formula & space group & theory & field gradient Vzz (U) [×10²¹ V/m²] & field gradient's asymmetry (U) & field gradient Vzz (O) [×10²¹ V/m²] & field gradient's asymmetry (O) & quadrupole coupling size (O) [MHz] & highest NQR line (O) [MHz] \\
\hline
UOBr$_4$ & I4/m, tetragonal & r²SCAN+rVV10 & -24.0 & 0.00 & 2.98 & 0.00 & 1.85 & 0.554 \\